Calculated properties

An O atom (bonded to C, and to Zr of the surface) of intact adsorbed acetone on bare monoclinic ZrO2(-111) (coverage 0.75 per nm²) was studied in r2SCAN ΔSCF on r2SCAN+rVV10 geometries (remark: its lab check passed, but had no case like this; a bond of the surface opens), where its O 1s core-level binding energy (CLBE, from the surface's pre-adsorption vacuum level, aligned to one measured peak) equals 535.67 eV, its XPS chemical shift of O 1s from the substrate component equals 0.52 eV, its initial-state O 1s chemical shift referenced to the substrate signal equals -0.30 eV and its O 1s final-state shift vs. the substrate line equals 0.82 eV.
Within HSE06 ΔSCF on r2SCAN+rVV10 geometries, a surface O atom (bonded to 3 Hf; 3.2 Å below the adsorbate-free surface's top heavy atom; one of 2 alike) beside intact adsorbed Sn(NMe2)4 on monoclinic HfO2(-111) fluorinated to 18.3 F atoms/nm² (0.76 nm⁻² coverage) (remark: its lab check passed, but had no case like this; the surface is metastable, as it has a lower form; a bond of the surface opens) is found to have an O 1s core-level binding energy (CLBE, from the surface's pre-adsorption vacuum level, aligned to one measured peak) of 537.68 eV and a XPS chemical shift of O 1s from the substrate component of -0.26 eV.
Within r2SCAN ΔSCF on r2SCAN+rVV10 geometries, an O atom (bonded to C, and to Si of the surface; O-C 1.34 Å, O-surface Si 1.65 Å) of intact adsorbed dicobalt hexacarbonyl tert-butylacetylene on pristine (0001) facet of β-phase Si3N4 (0.67 nm⁻² coverage) (remark: its lab check passed, but had no case like this; the surface is metastable, as it has a lower form; partly dissociated, with a bond stretched by over 18%; at best metastable, as a reacted form is lower; a bond of the surface opens) is found to have an O 1s core-level binding energy (CLBE, from the surface's pre-adsorption vacuum level, aligned to one measured peak) of 538.36 eV.
An O atom (in C2H7NOSb; bonded to H and Sb; accepting an H bond from O) of the adsorbed product of the step O-Sb(NMe2)2* + H2O → O-Sb(NMe2)(OH)* + HNMe2 (earlier: Sb(NMe2)3 binds at O-H and loses NMe2 as HNMe2) on (101) surface of α-cristobalite SiO2 with a single-silanol density of 4.9 nm⁻² (0.61 nm⁻² coverage) was studied in PBEsol ΔSCF on r2SCAN+rVV10 geometries (remark: its lab check passed, but had no case like this; the product may have lower forms; less sure, as electrons probably drifted into a level that the hole pulls down), where its O 1s core-level binding energy (CLBE, from the surface's pre-adsorption vacuum level, aligned to one measured peak) equals 538.21 eV and its XPS chemical shift of O 1s from the substrate component equals 0.26 eV.
Within PBEsol ΔSCF on r2SCAN+rVV10 geometries, a surface O atom (bonded to H and 2 Zn; donating an H bond to O; 0.2 Å above the adsorbate-free surface's top heavy atom) beside the adsorbed product of the step O-ZnEt* + H2O2 → O-Zn(OEt)* + H2O (earlier: ZnEt2 binds at O-H and loses Et as C2H6) on hydroxylated wurtzite ZnO(0001), with 5.6 bridging OH per nm² (coverage 0.92 per nm²) (remark: its lab check passed, but had no case like this; the slab has an unscreened polarization field; the slab's own field lowers the top's lines by roughly 0.2 eV against the substrate's; the product may have lower forms) is found to have an O 1s core-level binding energy (CLBE, from the surface's pre-adsorption vacuum level, aligned to one measured peak) of 533.47 eV and a XPS chemical shift of O 1s from the substrate component of -0.05 eV.
An O atom (in C6H17HfN2O; bonded to H and Hf; accepting 2 H bonds from O) of the adsorbed product of the step O-Hf(NEtMe)3* + H2O → O-Hf(NEtMe)2(OH)* + HNEtMe (earlier: Hf(NEtMe)4 binds at O-H and loses NEtMe as HNEtMe) on a-Ta2O5 functionalized with OH at 4.7 groups/nm² (0.79 nm⁻² coverage) was studied in PBEsol ΔSCF on r2SCAN+rVV10 geometries (remark: its lab check passed, but had no case like this; one small patch, and a learned potential made the glass; the surface is metastable, as it has a lower form; the product may have lower forms), where its O 1s core-level binding energy (CLBE, from the surface's pre-adsorption vacuum level, aligned to one measured peak) equals 536.20 eV and its XPS chemical shift of O 1s from the substrate component equals 0.85 eV.
Within PBEsol ΔSCF on r2SCAN+rVV10 geometries, a surface O atom (bonded to 2 Al, and to Cu of the adsorbate; accepting an H bond from O; 0.1 Å below the adsorbate-free surface's top heavy atom) beside the adsorbed product of the step O-H* + [Cu(iPr-amd)]2 → O-Cu2(iPr-amd)* + HiPr-amd (iPr-amd = N,N'-diisopropylacetamidinato) on hydroxylated α-Al2O3(0001), with 15.3 bridging OH per nm² (coverage 0.73 per nm²) (remark: its lab check passed, but had no case like this; the product may have lower forms) is found to have an O 1s core-level binding energy (CLBE, from the surface's pre-adsorption vacuum level, aligned to one measured peak) of 533.62 eV and a XPS chemical shift of O 1s from the substrate component of -0.72 eV.